First-principles data

| Compound | System | Theory | Remark | Transition-state Bader charge of the reacting Si atom [e] |
|---|---|---|---|---|
| β-Si3N4(0001) with 6.0 Cl and 6.0 NH per nm² | etch step Cl2(g) → Cl (near the surface, with no covalent bond to it) + Cl (on the site's own Si), with the surface's Si-Cl parted, which frees Cl, where Cl isn't free, but shares its unpaired electron with Cl, 2.6 Å away (the first reaction of Cl2 near the Si-N back bond (to *N) of (*N)2(*NH)SiCl), 1.50 nm² cell | r2SCAN+rVV10 | its electronic state is in doubt | 3.11 |